Computed values

An O atom (of a hydroxyl; neighbours Zn at 1.96 Å (which has 4 O), Zn at 2.02 Å (4 O), In at 2.52 Å (5 O); H at 0.963 Å; 0.96 Å from the defect) at interstitial H (charge +1; as a hydroxyl; nearest metals Zn at 2.6 Å, Zn at 2.6 Å and In at 3.1 Å) in amorphous InGaZnO4 of low density (4.75 g/cm³) was studied in HSE06 ΔSCF on r²SCAN geometries (remark: a learned potential made the glass; without the cell's charged background, about 0.2 eV higher per unit of positive charge), where its oxygen 1s core-level binding energy minus its mean value in the film without defects equals 2.18 eV.